Be$_{2}$AlNi$_{3}$ (space group P$\bar{3}$m1)
functional: DFT (PBE)
computed VBM–CBM gap: 0.00 eV

GeSb2Se2Te2 (space group R3m), sheet, 1 layer
functional: DFT (PBEsol)
remark: doubtful
E$_{vac}$ − E$_{VBM}$: 4.95 eV